First-principles data

ωB97X gives Ba_Rb in ordered Rb0.5Na0.5MgP (space group P4mm, No. 99) (1/8 substitution) (remark: doubtful: the k-mesh, or the interpolation on it, may be too coarse) a calculated max. energy gap near E_F of 2.840 eV, a total magnetic moment per cell of 1 μB and a maximum spin magnetic moment on a single atom of 0.017 μB.
HSE gives Sb_Hf (next to 6 Se) in a sheet of ordered Hf0.6Zr0.4S0.8Se1.2 (1/6 substitution) a calculated max. energy gap near E_F of 0.857 eV and a calculated highest occupied to lowest unoccupied eigenvalue gap of 0.000 eV.
N12-SX predicts that Ir_Mg in Mg2Si (space group Fm-3m, No. 225) (1/32 substitution) (remark: doubtful: a hybrid seldom loses a moment, so this one has probably kept a false state from its start) has a calculated max. energy gap near E_F of 0.239 eV, a calculated highest occupied to lowest unoccupied eigenvalue gap of 0.000 eV, a total magnetic moment per cell of 0.000 μB and a maximum spin magnetic moment on a single atom of 0.000 μB. In the lab, undoped Mg2Si (cubic, Fm-3m) shows a band gap of 0.77 eV.
HSE gives Sr4IrO6 (space group R-3c, No. 167) a calculated max. energy gap near E_F of 2.349 eV, a calculated highest occupied to lowest unoccupied eigenvalue gap of 1.106 eV and a maximum spin magnetic moment on a single atom of 0.695 μB.
DD-RSH-CAM gives Li substituting for Ga (site 1 of 2) in hexagonal Ga2S3 (space group P61) (1 in 12) a calculated max. energy gap near E_F of 3.449 eV and a calculated highest occupied to lowest unoccupied eigenvalue gap of 3.449 eV. In the lab, undoped Ga2S3 (Cc) shows a band gap of 3.4 eV.
HSE predicts that Mg_K in KCdN3O6 (space group R3, No. 146) (1/4 substitution) has a calculated max. energy gap near E_F of 2.891 eV, a calculated highest occupied to lowest unoccupied eigenvalue gap of 0.559 eV, a total magnetic moment per cell of 1 μB and a maximum spin magnetic moment on a single atom of 0.163 μB.
HSE predicts that Se_Si (site 2 of 2) in SiO2 (space group P212121, No. 19) (1/8 substitution) has a calculated max. energy gap near E_F of 5.436 eV and a calculated highest occupied to lowest unoccupied eigenvalue gap of 5.436 eV. In the lab, undoped SiO2 (quartz, P3121) shows a band gap of 9.0 eV (approximate).
N12 gives Mg2Zn5S7 (space group R3m, No. 160) a calculated max. energy gap near E_F of 2.642 eV and a calculated highest occupied to lowest unoccupied eigenvalue gap of 2.642 eV.